Computed values

compound	symmetry	case	method	germanium-73 quadrupole coupling constant (QCC) [MHz]	integrated spin magnetization in the atom's Voronoi volume [electrons]
rutile germanium dioxide	P4$_2$/mnm, no. 136	Ru$_\text{Ge}$, charge 0, spin 1, about D2h symmetry, nucleus: Ge with 6 O at 1.86 to 1.92 Å, 2.91 Å from the atom with the most spin, mean of 2 alike	DD-PBE0 on HSE06 geometries	-23.3	-0.002